Calculated properties

With r²SCAN, we obtain for a Ge•(Si₂Ge) dangling bond near the relaxed Si0.75Ge0.25(001)/SiO2 boundary (1.4 Å into the Si0.75Ge0.25 from interface 1, total charge +1, reaction: Ge-H + H on an anion → bare Ge + H2) (remark: one path at one site in one model; the reactants have a lower arrangement; the same calculation in HSE06 missed its lab check) an EIS relative to isolated DB⁰ + H2(g) + h⁺ at the Si0.75Ge0.25 VBM of 0.56 eV.